Calculated properties

r2SCAN predicts that an O atom (bonded to 2 Ga and 1 Zn; 3.54 Å from the defect) at interstitial H (charge +1; as a hydroxyl; nearest metals Zn at 2.2 Å, Zn at 2.4 Å, In at 2.5 Å, Ga at 2.7 Å and Ga at 2.8 Å) in amorphous InGaZnO4 (remark: not checked against measurements; a learned potential made the glass; without the cell's charged background, about 0.2 eV higher per unit of positive charge; with the core hole its sign may differ) has an initial-state O 1s binding-energy shift (relative to its element's mean in the defect-free film) of -0.13 eV and an initial-state O 1s binding-energy shift (relative to the same atom without the defect) of 0.09 eV.